DFT results

HSEsol predicts that HfZr2Pt2NiAl3 in Amm2 has a volume of 16.6 Å³ per atom. DFT-PBEsol gives a (110)-oriented CdCaBaAs₂ surface in #36 (film 8.6 angstroms in thickness) an ionization potential of 3.10 eV.